Task: estimate the LC-ωPBE-D3(BJ)/SMD//B3LYP-D4 result for the reaction of the SiGe model cluster Ge(SiH$_3$)$_3$-SiH$_3$ with HF$_2$⁻ and NH$_4$⁺ in water that breaks the Ge–Si bond (microsolvated by 3 additional H2O, c(preassociated etchant) = 1 mol/L, direct path without an adduct) (remark: this method missed its lab check; ωB97M-V's barriers for Ge and SiGe are far above those from measured etch rates).
Answer: Gibbs free energy of activation ΔG‡ at 25 °C for the greatest climb from the reactants or any previously reached minimum 196.4 kJ/mol and common logarithm of the transition-state theory (TST) rate per bond per second with 1 molar pre-associated etchant at 25 °C -21.6

Q: What does LC-ωPBE-D3(BJ)/SMD//B3LYP-D4 give for Ge-O bond breaking by aqueous H$_2$O$_2$ in the GeF$_3$-OSi(OH)$_3$ cluster model of Ge silicate without splitting the etchant's O-O bond (associative pathway, 3 additional explicit waters, etchant concentration 1 mol/L) (remark: this method missed its lab check; counts from a minimum that may not be reached)?
A: The activation free energy at 25 °C (largest rise from the reactants or any earlier minimum, on or off the pathway) is 47.6 kJ/mol and the per-bond log10 TST rate (rate in s⁻¹) for 1 M etchant at T = 25 °C is 4.5.

Task: estimate the ωB97M-V/SMD//B3LYP-D4 result for Ge–Si bond cleavage in Ge(SiH$_3$)(OH)$_2$-SiH$_3$ (a cluster model of SiGe) by OH⁻ in aqueous solution (associative pathway, 2 additional explicit waters, etchant concentration 1 mol/L) (remark: this method missed its lab check; ωB97M-V's barriers for Ge and SiGe are far above those from measured etch rates).
Answer: Gibbs free energy of activation ΔG‡ at 25 °C for the greatest climb from the reactants or any previously reached minimum 64.2 kJ/mol, per-bond log10 TST rate (rate in s⁻¹) for 1 M etchant at T = 25 °C 1.5 and Eyring log(k$_2$/M⁻¹ s⁻¹) per bond at 25 °C and infinite dilution 1.5

Task: estimate the PBE0-D3(BJ)/SMD//B3LYP-D4 result for the wet chemical oxidation of the Si-Si bond of SiF$_3$-SiH$_2$SiH$_3$ (Si cluster model) with aqueous H$_2$O$_2$ (microsolvated by 3 additional H2O, c(etchant) = 1 mol/L, oxidation in multiple steps) (remark: this method missed its lab check).
Answer: Gibbs free energy of activation ΔG‡ at 25 °C for the greatest climb from the reactants or any previously reached minimum 45.1 kJ/mol and per-bond log10 TST rate (rate in s⁻¹) for 1 M etchant at T = 25 °C 4.9

Task: estimate the PBE0-D3(BJ)/SMD//B3LYP-D4 result for the breaking of the Si-C bond by H2O attack on Si(OH)$_3$-CH$_3$ (a molecular model of low-k organosilicate) in aqueous media (direct mechanism in pure water, no adduct, 4 extra explicit H2O) (remark: this method missed its lab check).
Answer: Gibbs free energy of activation ΔG‡ at 25 °C for the greatest climb from the reactants or any previously reached minimum 196.3 kJ/mol and log10 of the reaction rate per bond in 1/s from the Eyring equation for pure water at 25 °C -21.6

Q: What does PBE0-D3(BJ)/SMD//B3LYP-D4 give for the aqueous cleavage of the Ge-O bond of GeF3-OSi(OH)3 (a cluster model of a silicate of Ge) by HF with H3O⁺ (3 further explicit waters, etchant at 1 mol/L, its parts already together, an alternative to the lowest path found, associative path) (remark: this method missed its lab check; rough, as a constrained structure stands in for a saddle)?
A: The Gibbs free energy of activation ΔG‡ at 25 °C for the greatest climb from the reactants or any previously reached minimum is 32.9 kJ/mol.

Task: estimate the PBE0-D3(BJ)/SMD//B3LYP-D4 result for aqueous Y-O scission with the HF/H$_3$O⁺ pair as the etchant (Y(OH)F(H$_2$O)-OY(OH)$_2$(H$_2$O) cluster for Y$_2$O$_3$) (3 more waters included explicitly, 1 mol dm⁻³ etchant with its components already associated, metal first takes up the new ligand) (remark: this method missed its lab check; the metal has fewer neighbors than in many solids, so may react far more easily than its film; the metal may hold too few waters; ωB97M-V's barriers on metals are below measured ones; forms with a further bridge, which can be much lower, were left out).
Answer: Gibbs free energy of activation ΔG‡ at 25 °C for the greatest climb from the reactants or any previously reached minimum 35.2 kJ/mol and common logarithm of the transition-state theory (TST) rate per bond per second with 1 molar pre-associated etchant at 25 °C 6.6

Q: What does DLPNO-CCSD(T)/CBS//B3LYP-D4 plus ωB97M-V/SMD solvation give for the breaking of the Si-O bond by H2O attack on Si(CH$_3$)(OH)$_2$-OSiH$_3$ (a molecular model of low-k organosilicate) in aqueous media (1 further explicit water, in pure water, an alternative to the lowest path found, associative path) (remark: this method missed its lab check)?
A: The Gibbs free energy of activation ΔG‡ at 25 °C for the greatest climb from the reactants or any previously reached minimum is 137.9 kJ/mol.

Task: estimate the PBE0-D3(BJ)/SMD//B3LYP-D4 result for the GeF$_3$-NH$_2$ + H$_3$O⁺ acid hydrolysis reaction (aq, Ge–N cleavage, cluster model of oxidized Ge nitride surface) (associative pathway, 3 additional explicit waters, etchant concentration 1 mol/L) (remark: this method missed its lab check).
Answer: Gibbs free energy of activation ΔG‡ at 25 °C for the greatest climb from the reactants or any previously reached minimum 98.9 kJ/mol and per-bond log10 TST rate (rate in s⁻¹) for 1 M etchant at T = 25 °C -4.5

Task: estimate the ωB97M-V/C-PCM//B3LYP-D4 result for the aqueous cleavage of the Si-H bond of SiF3-H by NH2O⁻ (3 further explicit waters, etchant at 1 mol/L, associative path) (remark: this method missed its lab check).
Answer: activation free energy at 25 °C (largest rise from the reactants or any earlier minimum, on or off the pathway) 57.5 kJ/mol and per-bond log10 TST rate (rate in s⁻¹) for 1 M etchant at T = 25 °C 2.7

Q: What does DLPNO-CCSD(T)/CBS//B3LYP-D4 plus ωB97M-V/SMD solvation give for In–As bond cleavage in In(OH)$_2$(H$_2$O)-AsH$_2$ (a cluster model of InAs) by HF in aqueous solution (no further explicit waters, etchant at 1 mol/L, an alternative to the lowest path found, a path on which the metal first binds the new group) (remark: this method missed its lab check; the metal has fewer neighbors than in many solids, so may react far more easily than its film; the metal may hold too few waters; ωB97M-V's barriers on metals are below measured ones)?
A: The Gibbs free energy of activation ΔG‡ at 25 °C for the greatest climb from the reactants or any previously reached minimum is 125.2 kJ/mol.

Task: estimate the ωB97M-V/SMD//B3LYP-D4 result for Si–O scission in Si(OH)$_3$-OH by HF$_2$⁻(aq) (microsolvated by 4 extra waters, 1 mol/L etchant, associative route, not the most favorable path found) (remark: this method missed its lab check).
Answer: Gibbs free energy of activation ΔG‡ at 25 °C for the greatest climb from the reactants or any previously reached minimum 57.3 kJ/mol

Q: What does ωB97M-V/SMD//B3LYP-D4 give for the aqueous oxidation of the Si-H bond of SiH$_2$(SiH$_3$)-H (a cluster model of silicon) by H$_2$O$_2$ with HF (microsolvated with 3 more H2O, 1 mol/L etchant, pre-formed etchant complex, alternative route, oxidation in a single step) (remark: this method missed its lab check)?
A: The Gibbs free energy of activation ΔG‡ at 25 °C for the greatest climb from the reactants or any previously reached minimum is 141.9 kJ/mol.

Task: estimate the ωB97M-V/C-PCM//B3LYP-D4 result for the aqueous oxidation of the Si-H bond of Si-H at a corner of a ten-atom cage cut from silicon and capped with H, as on a (111) face (a cluster model of silicon) by peracetic acid (3 further explicit waters, etchant at 1 mol/L, an alternative to the lowest path found, multistep oxidation) (remark: this method missed its lab check).
Answer: Gibbs free energy of activation ΔG‡ at 25 °C for the greatest climb from the reactants or any previously reached minimum 152.6 kJ/mol

Task: estimate the ωB97M-V/SMD//B3LYP-D4 result for the aqueous cleavage of the Ge-O bond of Ge(OGeH3)(OH)2-OGeH3 (a cluster model of GeO2) by H3PO4 (3 further explicit waters, etchant at 1 mol/L, associative path) (remark: this method missed its lab check).
Answer: Gibbs free energy of activation ΔG‡ at 25 °C for the greatest climb from the reactants or any previously reached minimum 30.1 kJ/mol, per-bond log10 TST rate (rate in s⁻¹) for 1 M etchant at T = 25 °C 7.5 and Eyring log(k$_2$/M⁻¹ s⁻¹) per bond at 25 °C and infinite dilution 7.5

Q: What does ωB97M-V/C-PCM//B3LYP-D4 give for the aqueous cleavage of the Si-N bond of Si(SiH3)3-NHSiH3 (a cluster model of silicon-rich nitride) by F⁻ (associative pathway, 3 additional explicit waters, etchant concentration 1 mol/L) (remark: this method missed its lab check; the vibrations don't confirm a saddle; ωB97M-V's Si-N barriers are far below those from measured etch rates)?
A: The Gibbs free energy of activation ΔG‡ at 25 °C for the greatest climb from the reactants or any previously reached minimum is 79.0 kJ/mol and the per-bond log10 TST rate (rate in s⁻¹) for 1 M etchant at T = 25 °C is -1.1.

Task: estimate the PBE0-D3(BJ)/SMD//B3LYP-D4 result for the aqueous cleavage of the Si-C bond of Si(OH)F2-CH2SiH3 (a cluster model of SiC or SiCO) by F⁻ with NH4⁺ (3 more waters included explicitly, 1 mol dm⁻³ etchant with its components already associated, proceeds associatively) (remark: this method missed its lab check; B3LYP-D4 and ωB97M-V disagree, so the saddle may be misplaced).
Answer: Gibbs free energy of activation ΔG‡ at 25 °C for the greatest climb from the reactants or any previously reached minimum 137.3 kJ/mol and common logarithm of the transition-state theory (TST) rate per bond per second with 1 molar pre-associated etchant at 25 °C -11.3

Q: What does ωB97M-V/C-PCM//B3LYP-D4 give for aqueous-phase rupture of the Si–O linkage by the HF$_2$⁻ ion in gallium silicate modeled as the cluster SiF$_3$-OGa(OH)$_2$(H$_2$O) (microsolvated by 3 extra waters, 1 mol/L etchant, associative route, not the most favorable path found) (remark: this method missed its lab check; the metal has fewer neighbors than in many solids, so may react far more easily than its film; the metal may hold too few waters; forms with a further bridge, which can be much lower, were left out)?
A: The Gibbs free energy of activation ΔG‡ at 25 °C for the greatest climb from the reactants or any previously reached minimum is 54.7 kJ/mol.

Task: estimate the PBE0-D3(BJ)/SMD//B3LYP-D4 result for the aqueous cleavage of the Si-O bond of Si(C(CH3)3)(CH3)2-OSiH3 (a cluster model of a silylated oxide or low-k film) by water (helped by H3PO4) (explicit solvation by 3 extra waters, 1 molar etchant, direct channel, not via an adduct) (remark: this method missed its lab check).
Answer: Gibbs free energy of activation ΔG‡ at 25 °C for the greatest climb from the reactants or any previously reached minimum 126.7 kJ/mol and per-bond log10 TST rate (rate in s⁻¹) for 1 M etchant at T = 25 °C -9.4

Task: estimate the ωB97M-V/C-PCM//B3LYP-D4 result for Si–Ge bond oxidation by aqueous H$_2$O$_2$/HCl in the SiH(OH)$_2$-GeH$_3$ cluster model of SiGe (multi-step oxidation pathway, 3 extra explicit waters, 1 mol L⁻¹ pre-associated etchant) (remark: this method missed its lab check; ωB97M-V's barriers for Ge and SiGe are far above those from measured etch rates).
Answer: Gibbs free energy of activation ΔG‡ at 25 °C for the greatest climb from the reactants or any previously reached minimum 77.7 kJ/mol and common logarithm of the transition-state theory (TST) rate per bond per second with 1 molar pre-associated etchant at 25 °C -0.8

Task: estimate the DLPNO-CCSD(T)/CBS//B3LYP-D4 plus ωB97M-V/SMD solvation result for B-O bond breaking by aqueous H$_3$PO$_4$ etchant in a B(OH)$_2$-OSi(OH)$_3$ cluster model of BSG (borosilicate glass) (1 M etchant, no further explicit water, associative pathway, an alternative to the lowest one found) (remark: this method missed its lab check).
Answer: Gibbs free energy of activation ΔG‡ at 25 °C for the greatest climb from the reactants or any previously reached minimum 60.1 kJ/mol

Q: What does PBE0-D3(BJ)/SMD//B3LYP-D4 give for Si–Ge bond cleavage in Si(GeH$_3$)$_2$(OH)-GeH$_3$ (a cluster model of SiGe) by NH$_2$O⁻ in aqueous solution (associative pathway, 3 additional explicit waters, etchant concentration 1 mol/L) (remark: this method missed its lab check; ωB97M-V's barriers for Ge and SiGe are far above those from measured etch rates)?
A: The Gibbs free energy of activation ΔG‡ at 25 °C for the greatest climb from the reactants or any previously reached minimum is 45.4 kJ/mol and the per-bond log10 TST rate (rate in s⁻¹) for 1 M etchant at T = 25 °C is 4.8.